DFT results

At the r2SCAN+rVV10 level, cotunnite-type barium chlorobromide shows a volumetric mass density of 4.33 g/cm^3, an energy relative to competing phases of 82 meV/atom and a cohesive energy per atom of 4.42 eV per atom. Measurements on BaBrCl (Pnma) find a density of 4.5 g/cm³ (Eu-doped).
According to HSE06, Ca₅Ga₂Sb₆ (space group Pbam) has a computed minimum direct energy gap of 0.37 eV. In the lab, Ca5Ga2Sb6 (Pbam) shows an optical gap of 0.43 eV (Ca5Ga2As6 type, optical absorption).
According to r2SCAN, ordered AgBSe₀.₅S₁.₅ (space group C2) has a computed VBM–CBM gap of 2.2 eV.
According to r2SCAN+rVV10, Sr₂SiSe₂S₂ (space group Ama2) has a magnetic moment of 0.0 μ_B/atom.
At the r2SCAN level, monoclinic double perovskite Sr₂CaMoO₆(111) surface shows a surface energy σ of 1.0 J/m2.
According to HSE06, baddeleyite-type niobium(V) oxynitride (space group P2₁/c) has a maximum directional lattice thermal conductivity κ_lat at T = 300 K (BTE with HSE06 force constants) of 21.21 W m-1 K-1.
According to r2SCAN+U, BaCoTeO6 (space group P312) has a computed minimum direct energy gap of 1.91 eV and a computed band-gap energy (incl. SOC) of 1.90 eV.
According to r2SCAN, Ti₄CoAg (space group P4/mmm) has a computed VBM–CBM gap of 0.0 eV.
At the r2SCAN level, BiTi2O2 (space group I4/mmm) shows an average volume per atom of 15 Å^3/atom.
At the r2SCAN level, NaCu2PSe4 (space group I-42m) shows a computed VBM–CBM gap of 1.1 eV.
At the HSE06, intrinsic part, bands filled at 300 K level, Mg₈Ag (space group Cmcm) (remark: two meshes differ by 47) shows an unconventional spin Hall conductivity (HSE06, spin polarisation along the spin flow) of 48 ħ/e S/cm.
At the r2SCAN level, Ti₂TaC₂ (space group C2/c) shows a bulk modulus B of 202 GPa.